Calculated properties

| compound | case | functional | remark | result |
|---|---|---|---|---|
| amorphous mixed oxide of indium, gallium and zinc in the atomic proportions 1:3:6 | 7 In atoms, quenched, defect-free, sample ID 1 | LAK on r²SCAN geometries | such values missed their lab check, which had only other elements; a learned potential made the glass | average magnitude of the ¹¹⁵In quadrupole coupling constant C_Q over all In atoms 180 MHz; mean abs(C_Q) of ¹¹⁵In (3 sites, In–O CN = 5) 231 MHz; mean abs(C_Q) of ¹¹⁵In (3 sites, In–O CN = 6) 114 MHz |
| amorphous mixed oxide of indium, gallium and zinc in the atomic proportions 4:1:1 | pristine | r2SCAN | such values missed their lab check, which had only other elements; a learned potential made the glass | mean absolute ¹¹⁵In quadrupolar coupling constant C_Q averaged over 4 quenched samples 198 MHz; minimum over 4 quenched structures of the average absolute quadrupolar coupling C_Q for ¹¹⁵In 195 MHz; mean absolute ¹¹⁵In quadrupolar coupling constant C_Q (maximum of 4 quenched samples) 208 MHz; scatter (1σ) of the mean size of the quadrupole coupling C_Q of ¹¹⁵In (over 4 quenched samples) 6 MHz |
| a-InGaZnO$_4$ (cooling rate 270 K/ps) | 24 In atoms, quenched, defect-free, sample ID 1 | HSE06 on r²SCAN geometries | such values missed their lab check, which had only other elements; a learned potential made the glass | average magnitude of the ¹¹⁵In quadrupole coupling constant C_Q over all In atoms 208 MHz; mean abs(C_Q) of ¹¹⁵In (11 sites, In–O CN = 5) 216 MHz; mean abs(C_Q) of ¹¹⁵In (12 sites, In–O CN = 6) 200 MHz |
| indium gallium oxide (amorphous, 1 In per 2 Ga) | 24 In atoms, quenched, defect-free, sample ID 2 | r2SCAN | such values missed their lab check, which had only other elements; a learned potential made the glass | average magnitude of the ¹¹⁵In quadrupole coupling constant C_Q over all In atoms 215 MHz; mean abs(C_Q) of ¹¹⁵In (14 sites, In–O CN = 5) 235 MHz; mean abs(C_Q) of ¹¹⁵In (10 sites, In–O CN = 6) 187 MHz |
| amorphous In-Zn oxide (In:Zn = 1:1) | 36 In atoms, defect-free, quenched sample 1 | r²SCAN with semicore states | such values missed their lab check, which had only other elements; a learned potential made the glass | average magnitude of the ¹¹⁵In quadrupole coupling constant C_Q over all In atoms 223 MHz; mean abs(C_Q) of ¹¹⁵In (16 sites, In–O CN = 5) 253 MHz; mean abs(C_Q) of ¹¹⁵In (18 sites, In–O CN = 6) 176 MHz |
| amorphous mixed oxide of indium, gallium and zinc in the atomic proportions 2:2:1 | 28 In atoms, quenched, defect-free, sample ID 2 | HSE06 on r²SCAN geometries | such values missed their lab check, which had only other elements; a learned potential made the glass | average magnitude of the ¹¹⁵In quadrupole coupling constant C_Q over all In atoms 218 MHz; mean abs(C_Q) of ¹¹⁵In (14 sites, In–O CN = 5) 223 MHz; mean abs(C_Q) of ¹¹⁵In (11 sites, In–O CN = 6) 199 MHz |
| amorphous mixed oxide of indium, gallium and zinc in the atomic proportions 1:1:4 | 12 In atoms, quenched, defect-free, sample ID 4 | LAK on r²SCAN geometries | such values missed their lab check, which had only other elements; a learned potential made the glass | average magnitude of the ¹¹⁵In quadrupole coupling constant C_Q over all In atoms 200 MHz; mean abs(C_Q) of ¹¹⁵In (5 sites, In–O CN = 5) 222 MHz; mean abs(C_Q) of ¹¹⁵In (7 sites, In–O CN = 6) 185 MHz |
| amorphous mixed oxide of indium, gallium and zinc in the atomic proportions 4:2:3 | 32 In atoms, quenched, defect-free, sample ID 6 | LAK on r²SCAN geometries | such values missed their lab check, which had only other elements; a learned potential made the glass | average magnitude of the ¹¹⁵In quadrupole coupling constant C_Q over all In atoms 180 MHz; mean abs(C_Q) of ¹¹⁵In (3 sites, In–O CN = 4) 147 MHz; mean abs(C_Q) of ¹¹⁵In (19 sites, In–O CN = 5) 194 MHz; mean abs(C_Q) of ¹¹⁵In (10 sites, In–O CN = 6) 163 MHz |
| amorphous mixed oxide of indium, gallium and zinc in the atomic proportions 5:1:3 | pristine | r²SCAN with semicore states | such values missed their lab check, which had only other elements; a learned potential made the glass | mean absolute ¹¹⁵In quadrupolar coupling constant C_Q averaged over 4 quenched samples 211 MHz; minimum over 4 quenched structures of the average absolute quadrupolar coupling C_Q for ¹¹⁵In 195 MHz; mean absolute ¹¹⁵In quadrupolar coupling constant C_Q (maximum of 4 quenched samples) 220 MHz; scatter (1σ) of the mean size of the quadrupole coupling C_Q of ¹¹⁵In (over 4 quenched samples) 11 MHz |
| amorphous In-Ga-Zn oxide (In:Ga:Zn = 1:1:2) | 18 In atoms, defect-free, quenched sample 2 | LAK on r²SCAN geometries | such values missed their lab check, which had only other elements; a learned potential made the glass | average magnitude of the ¹¹⁵In quadrupole coupling constant C_Q over all In atoms 219 MHz; mean abs(C_Q) of ¹¹⁵In (11 sites, In–O CN = 5) 210 MHz; mean abs(C_Q) of ¹¹⁵In (7 sites, In–O CN = 6) 232 MHz |
| amorphous mixed oxide of indium, gallium and zinc in the atomic proportions 2:1:1 | 36 In atoms, quenched, defect-free, sample ID 3 | r2SCAN | such values missed their lab check, which had only other elements; a learned potential made the glass | average magnitude of the ¹¹⁵In quadrupole coupling constant C_Q over all In atoms 201 MHz; mean abs(C_Q) of ¹¹⁵In (15 sites, In–O CN = 5) 212 MHz; mean abs(C_Q) of ¹¹⁵In (20 sites, In–O CN = 6) 189 MHz |
| amorphous mixed oxide of indium, gallium and zinc in the atomic proportions 2:1:3 | 24 In atoms, quenched, defect-free, sample ID 2 | r²SCAN with semicore states | such values missed their lab check, which had only other elements; a learned potential made the glass | average magnitude of the ¹¹⁵In quadrupole coupling constant C_Q over all In atoms 244 MHz; mean abs(C_Q) of ¹¹⁵In (15 sites, In–O CN = 5) 250 MHz; mean abs(C_Q) of ¹¹⁵In (8 sites, In–O CN = 6) 232 MHz |
| glassy In$_2$O$_3$ | 72 In atoms, quenched, defect-free, sample ID 1 | LAK on r²SCAN geometries | such values missed their lab check, which had only other elements; a learned potential made the glass | average magnitude of the ¹¹⁵In quadrupole coupling constant C_Q over all In atoms 197 MHz; mean abs(C_Q) of ¹¹⁵In (35 sites, In–O CN = 5) 212 MHz; mean abs(C_Q) of ¹¹⁵In (35 sites, In–O CN = 6) 183 MHz |
| amorphous mixed oxide of indium, gallium and zinc in the atomic proportions 5:1:6 | 30 In atoms, quenched, defect-free, sample ID 3 | HSE06 on r²SCAN geometries | such values missed their lab check, which had only other elements; a learned potential made the glass | average magnitude of the ¹¹⁵In quadrupole coupling constant C_Q over all In atoms 232 MHz; mean abs(C_Q) of ¹¹⁵In (3 sites, In–O CN = 4) 397 MHz; mean abs(C_Q) of ¹¹⁵In (13 sites, In–O CN = 5) 223 MHz; mean abs(C_Q) of ¹¹⁵In (14 sites, In–O CN = 6) 206 MHz |
| amorphous In-Ga-Zn oxide (In:Ga:Zn = 1:3:2) | 12 In atoms, defect-free, quenched sample 2 | r²SCAN with semicore states | such values missed their lab check, which had only other elements; a learned potential made the glass | average magnitude of the ¹¹⁵In quadrupole coupling constant C_Q over all In atoms 228 MHz; mean abs(C_Q) of ¹¹⁵In (6 sites, In–O CN = 5) 247 MHz; mean abs(C_Q) of ¹¹⁵In (6 sites, In–O CN = 6) 210 MHz |
| amorphous mixed oxide of indium, gallium and zinc in the atomic proportions 10:1:1 | 60 In atoms, quenched, defect-free, sample ID 4 | r2SCAN | such values missed their lab check, which had only other elements; a learned potential made the glass | average magnitude of the ¹¹⁵In quadrupole coupling constant C_Q over all In atoms 201 MHz; mean abs(C_Q) of ¹¹⁵In (28 sites, In–O CN = 5) 217 MHz; mean abs(C_Q) of ¹¹⁵In (29 sites, In–O CN = 6) 187 MHz |